Simulation summary

SiO2 on pseudomorphic Si0.5Ge0.5(001) with the in-plane lattice constant of Si, Si dangling bond (backed by two Si and one Ge, a centre of the Pb family) near the interface, 0.9 Å into the Si0.5Ge0.5 from interface 1, total charge 0, reaction: Si-F + H2O → Si-OH + HF | HSE06 + transition-state theory with a kT/h prefactor (remark: one path at one site in one model; not checked against measurements) | log10 of the ZPE-corrected reverse rate constant in s⁻¹ at 125 °C: 1.5 | log10 of the ZPE-corrected reverse rate constant in s⁻¹ at 400 °C: 6.4
dangling bond on an As atom bonded to one Al, one Ga and one In, near the interface of Al2O3 with As-terminated In0.5Ga0.5As(001), 1.1 Å into the In0.5Ga0.5As from interface 1, the upper As-terminated (001) face of In0.5Ga0.5As against Al2O3, total charge 0, reaction: among the atoms of As-H + HF, a step that breaks As-H, Al-O and F-H and forms As-As, O-Al, O-Al, Al-O, Al-O and H-H | RPBE + transition-state theory with a kT/h prefactor (remark: one path at one site in one model; a more direct path may be much lower; an end point may not be fully relaxed; may include a change elsewhere in the stack; no saddle lies above both ends; not checked against measurements) | log10 of the ZPE-corrected reverse rate constant in s⁻¹ at 125 °C: -6.8 | log10 of the ZPE-corrected reverse rate constant in s⁻¹ at 400 °C: 1.5
near-interface V_O, SiO2 on the polar faces of Al0.25Ga0.75N, 5.9 Å into the amorphous SiO2 from interface 1, the metal face, (0001), of Al0.25Ga0.75N against SiO2, total charge 0, reaction: among the atoms of Si-Si + H2, a step that breaks H-H and forms Si-H and Si-H | RPBE + transition-state theory with a kT/h prefactor (remark: one path at one site in one model; a more direct path may be much lower; may include a change elsewhere in the stack; not checked against measurements) | log10 of the ZPE-corrected reverse rate constant in s⁻¹ at 125 °C: -41.1 | log10 of the ZPE-corrected reverse rate constant in s⁻¹ at 400 °C: -18.8
Si3≡Si• dangling bond near the SiO2/Si(001) interface, model 3, 0.8 Å into the Si from interface 2, total charge 0, reaction: Si• + HF → Si-F + H | HISS + transition-state theory with a kT/h prefactor (remark: one path at one site in one model; the released atom ends up bonded, not free; the products have a lower arrangement; not checked against measurements) | log10 of the ZPE-corrected reverse rate constant in s⁻¹ at 125 °C: -6.0 | log10 of the ZPE-corrected reverse rate constant in s⁻¹ at 400 °C: 1.9
Si DB backed by three C atoms near the 4H-SiC(11-20)/SiO2 interface, 0.8 Å into the 4H-SiC from interface 1, total charge 0, reaction: Si-H + H2O → Si-OH + H2 | RPBE + transition-state theory with a kT/h prefactor (remark: one path at one site in one model; more than one step, with one saddle converged; the products have a lower arrangement; not checked against measurements) | log10 of the ZPE-corrected reverse rate constant in s⁻¹ at 125 °C: 10.2 | log10 of the ZPE-corrected reverse rate constant in s⁻¹ at 400 °C: 11.5
oxygen vacancy (V_O) in the vicinity of the HfSiO4/Si(001) interface, 2.7 Å into the amorphous HfSiO4 from interface 1, the upper (001) face of Si against HfSiO4, total charge +1, reaction: H in the O vacancy → the vacancy + H on a nearby anion | r²SCAN + transition-state theory with a kT/h prefactor (remark: one path at one site in one model; the products have a lower arrangement; not checked against measurements) | log10 of the ZPE-corrected reverse rate constant in s⁻¹ at 125 °C: 11.0 | log10 of the ZPE-corrected reverse rate constant in s⁻¹ at 400 °C: 12.0
an O vacancy near the interface of amorphous Hf0.5Zr0.5O2 on amorphous SiO2, 5.4 Å into the amorphous SiO2 from interface 1, total charge 0, reaction: Si-Si + H2 → Si-H + H-Si | HSE06 + transition-state theory with a kT/h prefactor (remark: one path at one site in one model; the products have a lower arrangement; not checked against measurements) | log10 of the ZPE-corrected reverse rate constant in s⁻¹ at 125 °C: -8.0 | log10 of the ZPE-corrected reverse rate constant in s⁻¹ at 400 °C: 0.8
dangling bond on a silicon atom with two Si and one O nearest neighbors, in the vicinity of the HfO2/Si(001) interface, 0.6 Å into the Si from interface 2, the lower (001) face of Si against HfO2, total charge 0, reaction: Si• + H2O → Si-OH + H | RPBE + transition-state theory with a kT/h prefactor (remark: one path at one site in one model; the released atom ends up bonded, not free; more than one step, with one saddle converged; not checked against measurements) | log10 of the ZPE-corrected reverse rate constant in s⁻¹ at 125 °C: -0.5 | log10 of the ZPE-corrected reverse rate constant in s⁻¹ at 400 °C: 5.2
germanium dangling bond back-bonded to three germanium atoms near the interface of GeO2 with Ge(001), 1.5 Å into the Ge from interface 2, total charge 0, reaction: Ge-H + H2O → Ge-OH + H2 | HISS + transition-state theory with a kT/h prefactor (remark: one path at one site in one model; the products have a lower arrangement; not checked against measurements) | log10 of the ZPE-corrected reverse rate constant in s⁻¹ at 125 °C: -9.0 | log10 of the ZPE-corrected reverse rate constant in s⁻¹ at 400 °C: 0.2